First-principles data

Calculations on Li1 Pd3 (111) (space group Pm$\bar{3}$m) (d$_{slab}$ = 6.7 Å) with r²SCAN yield a density of states within about 0.2 eV of the Fermi level of 1.067 states/eV per atom. Calculations on As2 Co1 Ni1 (10$\bar{1}$0) (space group P$\bar{3}$m1) (d$_{slab}$ = 9.4 Å) with PBE yield a work function of 4.84 eV.